Calculated properties

Sn₃Y₅N₈ (R3̄m) was studied in PET-MAD-S 1.6 (machine-learned potential), where its lowest zone-centre optic mode frequency (negative when imaginary) equals -26.47 cm^-1.

Within PET-OMAD-S (machine-learned potential), Cu3AsCl3 (Pm) is found to have a lowest zone-centre optic mode frequency (negative when imaginary) of 42.31 cm^-1.

HgPb₂S₂Te (Cm) was studied in PBEsol, where its lowest zone-centre optic mode frequency (negative when imaginary) equals 30.43 cm^-1.

Within MACE-MPA-0 (machine-learned potential), SrP₂PtO₆ (R3̄m) is found to have a lowest zone-centre optic mode frequency (negative when imaginary) of -58.36 cm^-1.

Within PET-OMat-S (machine-learned potential), C4H14Br2CoN2O6 (P21/c) (on the lattice of C4H14Cl2CoN2O6) is found to have a lowest zone-centre optic mode frequency (negative when imaginary) of 30.72 cm^-1.

CoNaCs₂C₆N₆ (Fm3̄m) was studied in PET-OMat-S (machine-learned potential), where its lowest zone-centre optic mode frequency (negative when imaginary) equals -71.17 cm^-1.

Within LDA, As₂SeTe₂ (R3̄m) is found to have a lowest zone-centre optic mode frequency (negative when imaginary) of 56.66 cm^-1.

Within PBEsol, Mo3Au2 (I4/mmm) is found to have a lowest zone-centre optic mode frequency (negative when imaginary) of 110.9 cm^-1.

Within rigid-ion Morse (force field), SnBa₂GeO₆ (P4/mmm) is found to have a lowest zone-centre optic mode frequency (negative when imaginary) of 36.43 cm^-1.

Within LDA, RbAgSiH6 (P312) is found to have a lowest zone-centre optic mode frequency (negative when imaginary) of -46.25 cm^-1.

Within Stillinger-Weber (force field), Zn₃Cd₅Se₆Te₂ (R3m) is found to have a lowest zone-centre optic mode frequency (negative when imaginary) of 22.03 cm^-1.

NaBaZnSb (F-43m) was studied in PBEsol, where its lowest zone-centre optic mode frequency (negative when imaginary) equals 66.53 cm^-1 and its optical anisotropy Δn (ne − no) equals 0.000.

In₂B₃AsSb₄ (R3m) was studied in PET-OMat-S (machine-learned potential), where its lowest zone-centre optic mode frequency (negative when imaginary) equals 29.46 cm^-1.

Ga₂AuAgLa (P4/nmm) was studied in HSE06, where its lowest zone-centre optic mode frequency (negative when imaginary) equals 35.59 cm^-1.

AuRb₂Cs₃SbAs (R3m) was studied in PET-OMAD-S (machine-learned potential), where its lowest zone-centre optic mode frequency (negative when imaginary) equals 33.42 cm^-1.

GaNiMn₂N (P4/mmm) was studied in MACE-MPA-0 (machine-learned potential), where its lowest zone-centre optic mode frequency (negative when imaginary) equals 56.68 cm^-1.

La₈P₂Te₄SeS (C2/m) was studied in PET-OMat-S (machine-learned potential), where its lowest zone-centre optic mode frequency (negative when imaginary) equals 60.67 cm^-1.

CrBrI2 (Amm2) was studied in rVV10 (remark: not the ground state), where its lowest zone-centre optic mode frequency (negative when imaginary) equals 37.90 cm^-1.

Within HSE06, W₅Nb₃ (Im3̄m) is found to have a lowest zone-centre optic mode frequency (negative when imaginary) of 147.5 cm^-1.

Al₂Ga₄InN₇ (R3m) was studied in MACE-MPA-0 (machine-learned potential), where its lowest zone-centre optic mode frequency (negative when imaginary) equals 59.72 cm^-1.

Pt₄TaSr₂Si₃ (P4̄m2) was studied in PBEsol, where its lowest zone-centre optic mode frequency (negative when imaginary) equals 60.30 cm^-1.

Al₄Fe₃Mn (P4/mmm) was studied in LDA, where its lowest zone-centre optic mode frequency (negative when imaginary) equals 138.2 cm^-1.

Within HSE06, Ni₂Mo₃W₃ (P4mm) is found to have a lowest zone-centre optic mode frequency (negative when imaginary) of 117.5 cm^-1.

Within PBEsol, SrAlGeH (P3m1) is found to have a lowest zone-centre optic mode frequency (negative when imaginary) of 119.4 cm^-1.

NiMnSc₂ (P4/mmm) was studied in PBEsol, where its lowest zone-centre optic mode frequency (negative when imaginary) equals 150.9 cm^-1.

Within PET-OMat-S (machine-learned potential), In₃PtRh₂Y₃ (P6̄2m) is found to have a lowest zone-centre optic mode frequency (negative when imaginary) of 69.60 cm^-1.

Au3Mg4 (I4/mmm) was studied in EAM (force field) (remark: doubtful: it relaxed to a cell whose proportions differ from the given one's by over 8%), where its lowest zone-centre optic mode frequency (negative when imaginary) equals 60.03 cm^-1.

Within PET-OMat-S (machine-learned potential), NiMnLi₄Ge₂S₈ (Amm2) is found to have a lowest zone-centre optic mode frequency (negative when imaginary) of 63.61 cm^-1.

Within PBEsol, scandium orthoaluminate (ScAlO₃) (R3̄) is found to have a lowest zone-centre optic mode frequency (negative when imaginary) of 206.0 cm^-1, a mean clamped-ion dielectric constant of 4.290, a directionally averaged long-wavelength refractive index of 2.071 and an optical anisotropy Δn (ne − no) of -0.149.

Within HSE06, CuMgBa₆ (I4/mmm) is found to have a lowest zone-centre optic mode frequency (negative when imaginary) of 32.86 cm^-1.

Within PBEsol, NiPtHf₂Ge₂ (R3m) is found to have a lowest zone-centre optic mode frequency (negative when imaginary) of 87.62 cm^-1.

Within PBEsol, Ag2AuSn4 (C2/m) is found to have a lowest zone-centre optic mode frequency (negative when imaginary) of 36.74 cm^-1.